crystal & space group & case & theory & remark & result & experiment \\
\hline
MnCrGa2 & Fm-3m & - & DFT (LDA) & - & a 5.837 Å; crystallographic density D$_{x}$ 8.227 g/cm³; ⟨d$_{NN}$⟩ 2.528 Å; minimum first-shell distance around Cr 2.528 Å; largest Cr–ligand distance in the first coordination shell 2.528 Å & - \\
K$_{2}$ZrMoSe$_{6}$ & P4/mmm, no. 123 & P = 6 GPa & SCAN & - & density of states within about 0.2 eV of the Fermi energy 0.557 states/eV per atom & - \\
InGa$_{5}$As$_{6}$ & P3m1, no. 156 & -2% [0001] uniaxial strain & MACE-MPA-0+D3(BJ) (machine-learned potential) & - & strain energy 4.058 meV/atom; uniaxial stress (+ tensile, − compressive) -2.741 GPa & - \\
CeYCo$_{6}$B$_{4}$ & P6/mmm, no. 191 & - & DFT-r2SCAN & doubtful: it includes the strain energy of another functional's geometry & E$_{f}$ -0.4 eV/atom & - \\
ordered Ga$_{0.25}$Al$_{0.75}$N & Pm, no. 6 & - & DFT-PBE & - & electron effective mass 0.27 m0 & - \\
YLu$_{3}$Ni$_{4}$Sb$_{4}$ & P$\bar{4}$3m, no. 215 & P = 9 GPa & DFT-PBEsol & - & frequency of the lowest Γ-point optical mode (negative values denote imaginary frequencies) 94.11 cm⁻¹ & - \\
GaAl$_{2}$Sb$_{3}$ & P3m1, no. 156 & - & DFT-PBEsol & - & frequency of the lowest Γ-point optical mode (negative values denote imaginary frequencies) 42.25 cm⁻¹ & - \\
HfTiO4 & P-3m1 & - & DFT-r2SCAN & - & V/N 27 Å³ per atom & - \\
ordered Si$_{0.5}$Ge$_{0.5}$ & I$\bar{4}$m2, no. 119 & - & PET-MAD-S 1.6 (machine-learned potential) & - & V/N 17 Å³ per atom & - \\
ordered Mg$_{0.5}$Cd$_{0.5}$F$_{2}$ & Cmmm, no. 65 & - & DFT-PBE & - & V/N 14 Å³ per atom & - \\
cubic BaTiO$_{3}$ & Pm$\bar{3}$m, no. 221 & - & PBE0 & - & calculated bandgap energy 4.0 eV & band gap 3.41 eV (thermal gap from high-temperature equilibrium conductivity (above 600 C), conductivity minimum vs PO2) \\
La$_{2}$YLuO$_{6}$ & P3m1, no. 156 & - & DFT-PBEsol & without LO-TO splitting & ω$_{max}$(Γ) 575 cm⁻¹ & - \\